[r²SCAN+rVV10] Y4Sb2Te (I-42d): ΔH_f = -1.2 eV per atom
[DFT (r2SCAN)] Fe3Ni6Ga (P2_1/m): ΔH_f = -0.2 eV per atom
[r²SCAN+rVV10] SrMg2BiSb (P3m1): ΔH_f = -0.8 eV per atom
[DFT (r2SCAN)] BaCuSn (C2/m): ΔH_f = -0.5 eV per atom
[r²SCAN+rVV10] C13H11ClO3 (P2_1): ΔH_f = -0.2 eV per atom
[DFT (r2SCAN)] CaCuF6 (P-1): ΔH_f = -2.4 eV per atom
[DFT (r2SCAN)] FeIrSi (Pnma): ΔH_f = -0.4 eV per atom
[r²SCAN+rVV10] HgOsBr6 (C2/c): ΔH_f = -0.3 eV per atom
[DFT (r2SCAN)] ScMg3Ag4 (P4/mmm): ΔH_f = -0.2 eV per atom
[r²SCAN+U] ZnCoP2O7 (P-1): ΔH_f = -2.2 eV per atom
[DFT (r2SCAN)] LaPd3Zn9 (C2/m): ΔH_f = -0.4 eV per atom
[DFT (r2SCAN)] K4Cu3MgF12 (Cmmm): ΔH_f = -2.7 eV per atom